Simulation summary

Crystal  Symmetry  Functional  Energy of mixing from PtNi3 and PtCu3 in the Pm-3m structure [meV/atom]  Poisson's ratio (Hill average)  Longitudinal speed of sound in a polycrystal [km/s]  Transverse speed of sound in a polycrystal [km/s]  Elastic Debye temperature [K]
Pt2Cu3Ni3  Fmmm  DFT-PBEsol  41.25  0.337  4.979  2.471  361.1